Simulation summary

## Sb3InSe2S2Te2 (space group Cm, no. 8)
DFT (LDA) results
orientationally averaged effective hole mass (harmonic average): 0.247 m0

## C49 zirconium disilicide, -2% (001) biaxial strain
DFT-r2SCAN results
longest Zr–neighbour distance in the first coordination sphere: 2.918 Å
out-of-plane strain normal to (001): 1.095 %

## Sc2PdCu (space group P4/mmm, no. 123)
DFT-r2SCAN results
frequency of the lowest Γ-point optical mode (negative values denote imaginary frequencies): 107.8 cm^-1

## Zr2VC3 (space group Immm, no. 71)
DFT-PBEsol results
remark: without LO-TO splitting
highest Γ-point phonon frequency: 678 cm^-1

## Pt4NbW3 (space group I4/mmm, no. 139)
optPBE-vdW results
volume: 15.9 Å3/atom

## MgZrZn (space group P4/nmm, no. 129), +1.2% (001) biaxial strain
HSE12s results
remark: without LO-TO splitting
highest Γ-point phonon frequency: 232 cm^-1

## L12-ordered Ni3Co, +2.4% (001) biaxial strain
SOGGA results
near-Fermi-level density of states (DOS, window half-width ≈ 0.2 eV): 1.545 states/eV per atom
mean magnitude of the group velocity on the Fermi surface: 2.152 10⁵ m/s
spin polarization near the Fermi level: -79.58 %
maximum atom-resolved spin moment: 1.697 Bohr magnetons
strain energy per atom: 10.23 meV/atom
average of the two in-plane principal stresses (tension taken as positive): 6.095 GPa
observed: unstrained Ni3Co (Fm-3m): ordered moment 1.9 μB (for Co, neutron diffraction)

## GaGe2Sb (space group I-42d, no. 122), 3 GPa
DFT-PBEsol results
frequency of the lowest Γ-point optical mode (negative values denote imaginary frequencies): 47.32 cm^-1

## Ga7P5As2 (space group R3m, no. 160)
DFT-PBEsol results
single-crystal elastic constant C13: 37.66 GPa
single-crystal elastic constant C33: 165.4 GPa
single-crystal elastic constant C44: 44.28 GPa
Poisson's ratio νH in the Hill approximation: 0.242
empirically estimated Vickers hardness: 7.553 GPa
polycrystalline longitudinal elastic wave velocity vl: 5.700 km s⁻¹

## SrGa2P2 (space group R-3m, no. 166)
DFT-r2SCAN results
orientationally averaged effective hole mass (harmonic average): 0.139 m0

## Ta2Ru2PtCo3 (space group C2/m, no. 12)
DFT-PBEsol results
near-Fermi-level density of states (DOS, window half-width ≈ 0.2 eV): 0.975 states/eV per atom
Voigt–Reuss–Hill shear modulus: 153.4 GPa
Hill-averaged Young's modulus: 390.6 GPa
Poisson's ratio νH in the Hill approximation: 0.273
polycrystalline longitudinal elastic wave velocity vl: 5.789 km s⁻¹
isotropic aggregate VS: 3.235 km s⁻¹

## RuCu3 (space group Cmmm, no. 65)
PET-MAD-S 1.6 (machine-learned potential) results
enthalpy of formation: 0.19 eV per atom

## Ba4Cu (space group Pm-3m, no. 221)
DFT-HSE06 results
enthalpy of formation: 0.00 eV per atom

## V6Mo (space group R-3), -3% biaxial strain in the (0001) plane
DFT-PBEsol results
frequency of the lowest Γ-point optical mode (negative values denote imaginary frequencies): 151.5 cm^-1

## NaCaIrH6 (space group F-43m)
DFT-PBEsol results
static relative permittivity: 8.7

## CdZn3Se3Te (space group R3m)
vdW-DF2 results
single-crystal elastic constant C33: 69.58 GPa
single-crystal elastic constant C44: 14.40 GPa
Poisson's ratio νH in the Hill approximation: 0.314
polycrystalline longitudinal elastic wave velocity vl: 3.642 km s⁻¹
isotropic aggregate VS: 1.896 km s⁻¹
Debye temperature derived from elastic moduli: 205.0 K

## LaNiCu2 (space group R-3m, no. 166), constrained to the SrNiCu2 lattice
DFT-r2SCAN results
near-Fermi-level density of states (DOS, window half-width ≈ 0.2 eV): 0.868 states/eV per atom
mean magnitude of the group velocity on the Fermi surface: 2.680 10⁵ m/s
direction-averaged Drude plasma frequency: 3.605 eV
ωp (basal plane): 3.981 eV
Drude plasma energy ħω_p along the c axis: 2.702 eV
orientation-averaged ρλ product: 12.85 10⁻¹⁶ Ω m²

## CaO3 (space group Aea2)
DFT-PBEsol results
static relative permittivity: 9.4

## Rb2NaLiZn2O4 (space group Cm, no. 8)
DFT-PBEsol results
static relative permittivity: 11.3

## Cs2BaSn2Te4 (space group C2/m, no. 12)
DFT-r2SCAN results
frequency of the lowest Γ-point optical mode (negative values denote imaginary frequencies): 33.39 cm^-1

## Lu2PdAg (space group P4/mmm, no. 123)
DFT-HSE06 results
remark: doubtful
near-Fermi-level density of states (DOS, window half-width ≈ 0.2 eV): 0.516 states/eV per atom
mean magnitude of the group velocity on the Fermi surface: 7.255 10⁵ m/s

## SrPbFeBiO6 (space group F-43m, no. 216)
OFR2 results
remark: not the ground state
near-Fermi-level density of states (DOS, window half-width ≈ 0.2 eV): 0.215 states/eV per atom
spin polarization near the Fermi level: -85.25 %
maximum atom-resolved spin moment: 2.467 Bohr magnetons

## TaNbZnNi (space group P4mm)
DFT-PBEsol results
orientation-averaged ρλ product: 8.481 10⁻¹⁶ Ω m²
ab-plane ρ × λ: 7.592 10⁻¹⁶ Ω m²
ρλ along the c-axis: 11.07 10⁻¹⁶ Ω m²
Poisson's ratio νH in the Hill approximation: 0.390
polycrystalline longitudinal elastic wave velocity vl: 4.622 km s⁻¹
isotropic aggregate VS: 1.960 km s⁻¹

## K2SrGeCl6 (space group R3)
DFT-r2SCAN results
remark: doubtful
orientationally averaged effective hole mass (harmonic average): 1.434 m0